Calculated properties

Calculations on Janus SnSSe (P3m1) with PBE+D3(BJ) (remark: doubtful) yield a static dielectric constant κ of 18.3. With PBEsol, we obtain for ordered AlP0.25As0.75 (Pmm2) (+2% biaxial strain in the (001) plane) (remark: doubtful) a static dielectric constant κ of 11.6.